Calculated properties

Within r2SCAN ΔSCF on r2SCAN+rVV10 geometries, a surface Zn atom (bonded to 3 O, and to N of the adsorbate; 1.6 Å below the adsorbate-free surface's top heavy atom) beside intact adsorbed Sn(NMe2)4 on bare amorphous InGaZnO4 substrate (adsorbate coverage of 0.86 per nm²) (remark: its lab check passed, but had no case like this; one small patch, and a learned potential made the glass) is found to have a ΔE_B(Zn 2p3/2) relative to the substrate line of 0.32 eV, an initial-state contribution to the substrate-referenced zinc 2p3/2 binding-energy shift of 0.44 eV and a core-hole screening contribution to the Zn 2p3/2 BE shift relative to the substrate signal of -0.12 eV.